DFT results

When an N atom (bonded to 3 F, and to Ru of the surface) of intact adsorbed NF3 on bare RuAl(110) surface (adsorbate coverage of 1.00 per nm²) is calculated with r²SCAN+rVV10 (remark: at best metastable, as a reacted form is lower), the shortest N–F bond length is 1.42 Å, the longest N–F bond length is 1.45 Å, the r(N_ads–Ru_surf) is 2.01 Å and the vertical position with respect to the top non-H surface atom prior to adsorption is 2.2 Å.
When an N atom (bonded to 3 F, and to Hf of the surface) of intact adsorbed NF3 on amorphous HfO2 surface with OH at an areal density of 6.7 nm⁻² (adsorbate coverage of 0.84 per nm²) is calculated with r²SCAN+rVV10 (remark: one small patch, and a learned potential made the glass), the shortest N–F bond length is 1.37 Å, the longest N–F bond length is 1.38 Å, the r(N_ads–Hf_surf) is 2.74 Å and the vertical position with respect to the top non-H surface atom prior to adsorption is -1.2 Å.